| compound | system | functional | remark | result |
|---|---|---|---|---|
| intact In–O bond close to the Al2O3/In0.5Ga0.5As(001) interface with cation termination | 0.5 Å into the amorphous Al2O3 from interface 1, the upper cation-terminated (001) face of In0.5Ga0.5As against Al2O3, total charge 0, reaction: among the atoms of In-O + HF, a step that breaks In-O and F-H and forms O-H | DFT (r2SCAN) | one path at one site in one model; a more direct path may be much lower; not checked against measurements | E_TS − E(site⁰) − E(HF, gas) 0.51 eV |
| regular silicon-silicon bond near the interface of SiO2 with (001) silicon (structural model 2) | 1.9 Å into the Si from interface 1, total charge 0, reaction: Si-Si + HF → Si-F + H-Si | r2SCAN+rVV10 | one path at one site in one model; an end point may not be fully relaxed; not checked against measurements | E_TS − E(site⁰) − E(HF, gas) 1.24 eV; final-state energy on the reaction path, measured from the unreacted neutral site and isolated HF -1.11 eV |